Calculated properties

* an O vacancy near the interface of amorphous Al2O3 on ZnO(11-20), 5.3 Å into the amorphous Al2O3 from interface 2, at a site bonded to 3 Al: HSE06 (remark: one site in one model; one charge is only metastable; a nearby site is lower; a lower state of another sort isn't counted; not converged with the cell's size; a lower structure may be missing; this method missed its lab check; includes rebonding) configuration-coordinate difference ΔQ between the +2 and 0 charge states 17.1 amu^½ Å
* zinc blende gallium arsenide, Zn_Ga-V_As pair, lowest formation energy configuration for each q: r2SCAN min eig(Pij), elastic dipole tensor, q = +2, EF − E_VBM = 0 (positive for expansion) 7.1 eV, elastic dipole tensor, middle principal component, q = +2, EF at VBM, positive if the defect expands the lattice 9.8 eV, P_max(q = +2, EF = E_VBM), largest eigenvalue of the elastic dipole tensor (positive = expansion) 9.8 eV
* bare Ir(111), N atom (bonded to 2 C and Ta) of intact adsorbed Ta(NtBu)(NEt2)3, coverage 0.63 per nm²: r2SCAN+rVV10 N–C bond length 1.46 Å, N–Ta bond length 2.03 Å, z − z(top heavy atom of the adsorbate-free surface) 3.9 Å
* gaseous GeMe3(OiPr), name: isopropoxytrimethylgermane: G0W0@ωB97X-D3(BJ)//ωB97X-D3(BJ) binding energy of occupied level 7, counted from the highest, with levels of like energy grouped 14.0 eV, binding energy of occupied level 8, counted from the highest, with levels of like energy grouped 14.4 eV, binding energy of occupied level 9, counted from the highest, with levels of like energy grouped 14.8 eV, binding energy of occupied level 10, counted from the highest, with levels of like energy grouped 15.4 eV, binding energy of occupied level 11, counted from the highest, with levels of like energy grouped 17.2 eV, binding energy of occupied level 12, counted from the highest, with levels of like energy grouped 19.1 eV
* adsorbate-free W(110), one impact of a neutral 75 eV Ar atom, arriving at 90° to the surface plane, directed at a point 0.1 Å from the highest tungsten atom, line of approach 0.10 Å from top W and 1.48 Å from W 2.1 Å down from the top, target at 0 K, as the force on the impinging particle reaches its maximum: r2SCAN+rVV10 on r2SCAN geometries (remark: not checked against measurements; one trajectory, not a mean) PE vs. resting slab + distant projectile 62.67 eV
* rhombohedral barium titanate in R3m, No. 160, Gd_Ba defect: DD-RSH-CAM (remark: this charge state isn't settled) d_min(Gd–O), q = +1 2.34 Å, off-centre displacement of the Gd atom at charge +1 0.40 Å, d_min(Gd–O), q = 0 2.35 Å, off-centre displacement of the Gd atom at charge 0 0.42 Å
* abstraction reaction of Al(CH3CH(CH3)O)(CH3)2 with F in the gas phase, yielding Al(CH3C(CH3)O)(CH3)2 and HF: PBE0-D3(BJ)//ωB97X-D3(BJ) ΔrH(298 K) -182.0 kJ/mol
* rock-salt CaO with 1 Ba for Ca in 16 formula units, stress-free, space group Im-3m, pseudocubic axes a ≤ b ≤ c: LDA (remark: the same calculation in PBEsol on the r2SCAN+rVV10 structure missed its lab check) a-axis high-frequency permittivity ε∞ 3.93, ε^∞_bb 3.93, cc component of the high-frequency dielectric tensor ε∞ 3.93
* Cl on O's site in a stack of amorphous Ta2O5 between TiN(001) electrodes with 5.2 more O per nm², 2.2 Å from the electrode's outer plane at interface 1, at a site bonded to 1 Ta + 1 Ti, 8.6×10¹³ per cm²: PBEsol (remark: one site in one model; only its sign was checked against measurements) electron barrier shift (positive for an increase in effective work function) -0.05 eV
* thermal ALD of Ni on Ni(111) using Ni(CO)4 and O3, doses: 10 Pa for 2 s then 100 Pa for 10 s, with 5 s purges: a mean-field microkinetic model on optB88-vdW//rev-vdW-DF2 (worse than guessing on published processes) (remark: this model missed its lab check; the growth of metal is probably false, as such processes give oxides; the model has no sink for the precursor's carbon, so any that stays limits growth; saturation is unsure, as dense layers rebuild the surface) lowest deposition temperature within the ALD window, scanned from 50 to 400 °C 50 °C
* reaction Rh(acac)(cod)* → Rh(acac)* + cod* on Rh(111) precovered with 5.7 NH per nm², 1.57 nm² cell, acac: acetylacetonate, cod: 1,5-cyclooctadiene: harmonic transition-state theory on optB88-vdW//rev-vdW-DF2 (remark: the same calculation in rev-vdW-DF2 missed its lab check on clean surfaces' barriers; any barrier to entering the layer is left out; only an estimate, as no saddle converged; may be too fast, as any rise to the separated fragments isn't counted) log10 γ (reaction probability per gas-phase collision with the surface, no blocking by the layer, 300 °C) -6.8
* gaseous Rh(O2CH), name: (formato)rhodium: binary-encounter-Bethe (BEB) theory on G0W0 levels//ωB97X-D3(BJ) (remark: not checked against measurements) total electron-impact ionization cross section at 70 eV 12.3 Å², total electron-impact ionization cross section at 100 eV 12.3 Å², total electron-impact ionization cross section at 200 eV 10.3 Å², total electron-impact ionization cross section at 500 eV 6.35 Å², total electron-impact ionization cross section at 1000 eV 3.93 Å²
* hydroxylated α-Al2O3(0001), with 15.3 bridging OH per nm², band of the umbrella of CH3 bonded to Al (the higher in wavenumber of 2 such; 4 modes per cell) at the reacting site after the step O-SiMe3* + Al2Me6 → O-Al2Me5* + SiMe4 (earlier: SiMe3(NMe2) binds at O-H and loses NMe2 as HNMe2), 1.4 nm² cell: r2SCAN+rVV10 (remark: such values missed their lab check in r2SCAN+rVV10; the product may have lower forms) harmonic vibrational frequency (intensity-weighted average) 1204 1/cm, vibrational wavenumber in the harmonic approximation with hydrogen exchanged for deuterium 943 1/cm
* zinc blende ZnSe, Al_Zn defect, lowest formation energy configuration for each q: DD-r2SCAN (remark: not checked against measurements) isotropic elastic dipole in charge state +1 with the Fermi level at the VBM (positive for lattice expansion) 1.5 eV
* amorphous mixed oxide of indium, gallium and zinc in the atomic proportions 2:3:1, O atom (bonded to 1 In, 1 Ga and 1 Zn; 2.93 Å from the defect) at interstitial H (charge -1; as a hydroxyl; nearest metals Ga at 2.3 Å, Ga at 2.4 Å, In at 2.7 Å, In at 2.8 Å and In at 3.0 Å): HSE06 on r2SCAN geometries (remark: such values missed their lab check; a learned potential made the glass; metals trap two of the electrons, and in HSE06 such forms are almost never as stable as charge +1; includes a lasting rearrangement of the glass) ¹⁷O NMR quadrupolar coupling parameter C_Q 5.17 MHz
* zircon-type ZrSiO4, La_Zr-N_O pair, lowest formation energy configuration for each q: r2SCAN (remark: the spin is unsure; the pair may not be bound; not checked against measurements) (-/0) acceptor level above the valence band 1.29 eV, pressure coefficient of the (0/-1) transition level relative to the valence band maximum 0 meV/GPa, pressure coefficient of the (0/-1) transition level relative to the conduction band, as depth below the CBM 28 meV/GPa
* amorphous mixed oxide of indium, gallium and zinc in the atomic proportions 4:1:1, O atom (bonded to 4 In; 2.78 Å from the defect) at an O vacancy holding two H (charge +2; as one H on metal and a hydroxyl; the missing O was bonded to 4 In; nearest metals In at 2.1 Å, In at 2.3 Å, In at 2.5 Å, In at 2.6 Å and Ga at 3.3 Å): LAK on r2SCAN geometries (remark: such values missed their lab check; a learned potential made the glass) ¹⁷O NMR quadrupolar coupling parameter C_Q 1.89 MHz
* cleavage of the Si–Si bond in the Si cluster model SiH(SiH3)2-SiH3 by aqueous F⁻, etchant 1 mol dm⁻³, 1 additional explicit solvent water, associative mechanism: LC-ωPBE-D3(BJ)/SMD//B3LYP-D4 (remark: this method missed its lab check; no saddle was found, so a constrained structure stands in for it; with so few waters the separated reactants lie too high, so the etchant seems too reactive) first transition-state free energy referenced to the reactants at infinite separation (silicon–fluorine bond formation, 25 °C) 32.9 kJ/mol
* polar orthorhombic (Pca21) ZrO2 with Sc on 12.5% of the cation sites and W on 6.25% of the cation sites, stress-free, one quasi-random Zr26Sc4W2O64 cell: LDA (remark: not checked against measurements) a-axis lattice parameter 5.201 Å, b-axis lattice parameter 4.993 Å, c lattice parameter 5.015 Å
* reaction HI* + O* → OH* + I* on Mo(110) precovered with 10.7 O per nm², surface cell area 1.12 nm²: harmonic transition-state theory on r2SCAN+rVV10//rev-vdW-DF2 (remark: the same calculation in rev-vdW-DF2 missed its lab check on clean surfaces' barriers; the layer has a lower arrangement that the search missed) log10 k_fwd (s⁻¹ per site, unit coverages) at 200 °C 5.6, log10 k_fwd (s⁻¹ per site, unit coverages) at 300 °C 6.8, log10 k_fwd (s⁻¹ per site, unit coverages) at 400 °C 7.7, log₁₀(k_−1/s⁻¹), reverse step, per site with θ = 1 for each reacting adsorbate, T = 300 °C -3.7
* GaSb in F-43m, in tension along [110], other stresses relaxed: HSE06 on r2SCAN geometries (remark: on a coarse k-mesh that may miss the band edges) band gap at the r2SCAN maximum stress 0.00 eV
* amorphous In-Ga-Zn oxide (In:Ga:Zn = 2:1:2), O atom (bonded to 1 In and 2 Ga; 2.73 Å from the defect) at an O vacancy (charge +2; the missing O was bonded to 2 In, 1 Ga and 1 Zn; nearest metals Zn at 2.0 Å, Ga at 2.5 Å, In at 2.6 Å, In at 2.7 Å and Ga at 2.8 Å): LAK on r2SCAN geometries (remark: such values missed their lab check; a learned potential made the glass) ¹⁷O NMR quadrupolar coupling parameter C_Q 5.02 MHz
* reaction SiHCl3* → SiCl3* + H* on Si-terminated TaSi2(10-12) precovered with 7.9 CH3 per nm², surface cell area 1.53 nm²: rev-vdW-DF2 (remark: this method missed its lab check on clean surfaces' barriers; the layer has a lower arrangement that the search missed; the surface itself rearranges; the barrier may be too low, as DFT didn't follow the whole path) apparent activation energy relative to the gas-phase reactant 0.70 eV
* amorphous LaAlO3 with one added Ti atom, EF at midgap: DD-PBE0 on r2SCAN geometries (remark: not checked against measurements; a learned potential made the glass) lowest-energy charge state 4 e